First-principles data

Calculations on Pt1 S1 Se1 (space group R-3m, No. 166) (R-3m order with 38% unlike pairs) with HSE06+D3(BJ) yield a calculated E_gap of 0.55 eV.
Calculations on Bi1 Cu1 O2 (space group Pma2, No. 28) with r2SCAN+rVV10 yield a calculated E_gap of 1.09 eV.
Experimentally, unstrained WB (I41/amd) has a band gap of 0 eV (a metal, no gap). With GGA-PBEsol, we obtain for alpha-tungsten monoboride (+4.5% uniaxial strain along [100]) a calculated E_gap of 0.00 eV.
With GLLB-SC, we obtain for Cd2 Ga1 Li1 S4 (space group I-4, No. 82) (+1.5% biaxial strain in the (001) plane) a calculated E_gap of 3.38 eV.
Calculations on BaSrLaTaO6 (space group Cm) (-1.5% uniaxial strain along [001]) with HSE yield a calculated E_gap of 5.19 eV.
With r²SCAN, we obtain for In2W3O12 (space group Pbcn) (+3% biaxial strain in the (001) plane, other dimensions held) a calculated E_gap of 4.86 eV.
With DFT-LDA, we obtain for Hf1 S3 Se1 W1 (space group R3m, No. 160) (on the lattice of TiWS3Se) a calculated E_gap of 0.00 eV.
Calculations on CoPtNi2Si4 (space group Pm) (+1% uniaxial strain along [100]) with MS2 yield a calculated E_gap of 0.00 eV.